{"compound": "Ge8Si7C", "space_group": "Cm", "method": "MACE-MPA-0 (machine-learned potential)", "cell volume per atom [A^3/atom]": 20.3}
{"compound": "GeSi2O6", "space_group": "C2", "system": "-1.2% uniaxial strain along [100]", "method": "DFT (PBE)", "cell volume per atom [A^3/atom]": 13.5}
{"compound": "intermetallic PdZnAl", "space_group": "F-43m", "method": "DFT (PBEsol)", "cell volume per atom [A^3/atom]": 16.8}
{"compound": "SnSiO4", "space_group": "F-43m", "method": "DFT (PBEsol)", "cell volume per atom [A^3/atom]": 22.4}